Calculated properties

crystal & case & theory & remark & initial-state O 1s core-level shift (CLS) from the mean O binding energy in the defect-free film [eV] & ΔE$_B$(O 1s, initial state) with respect to the same site in the defect-free cell [eV] \\
\hline
a-InGaZnO$_4$ obtained at a quenching rate of 3 K ps⁻¹ & O atom (of a hydroxyl; neighbours Zn at 2.05 Å (which has 5 O), Zn at 2.08 Å (5 O), In at 2.34 Å (5 O); H at 0.973 Å; 0.97 Å from the defect) at interstitial H (charge +1; as a hydroxyl; nearest metals Zn at 2.5 Å, Zn at 2.6 Å, In at 2.7 Å, Zn at 2.9 Å and Zn at 3.0 Å) & r2SCAN & not checked against measurements; a learned potential made the glass; without the cell's charged background, about 0.2 eV higher per unit of positive charge; with the core hole its sign may differ & 0.85 & 1.05 \\
amorphous In-Ga-Zn oxide (In:Ga:Zn = 2:1:3) & O atom (bonded to 2 In and 2 Zn; to 3 In and 2 Zn without the defect; 2.82 Å from the defect) at an O vacancy holding one H (charge +1; as H on metal; the missing O was bonded to 1 In and 2 Zn; nearest metals Zn at 2.0 Å, Zn at 2.2 Å, In at 2.5 Å, Zn at 3.0 Å and In at 3.1 Å) & r2SCAN & not checked against measurements; a learned potential made the glass; without the cell's charged background, about 0.2 eV higher per unit of positive charge; with the core hole its sign may differ & 0.17 & -0.21 \\
In$_2$O$_3$ (amorphous) & O atom (bonded to 4 In; 3.48 Å from the defect) at an O vacancy (charge +2; the missing O was bonded to 3 In; nearest metals In at 2.5 Å, In at 2.7 Å, In at 2.8 Å, In at 2.9 Å and In at 3.6 Å) & r2SCAN & not checked against measurements; a learned potential made the glass; without the cell's charged background, about 0.2 eV higher per unit of positive charge; with the core hole its sign may differ & 0.15 & 0.08 \\
amorphous Ga2O3 & O atom (bonded to 3 Ga; 3.62 Å from the defect) (the higher in shift of 2 such) at an O vacancy holding one H (charge -1; as H on metal; the missing O was bonded to 3 Ga; nearest metals Ga at 1.7 Å, Ga at 1.8 Å, Ga at 2.5 Å, Ga at 3.0 Å and Ga at 3.7 Å) & r2SCAN & not checked against measurements; a learned potential made the glass; metals trap two of the electrons, and in HSE06 such forms are almost never as stable as charge +1; without the cell's charged background, about 0.2 eV higher per unit of positive charge; with the core hole its sign may differ & -0.48 & 0.04 \\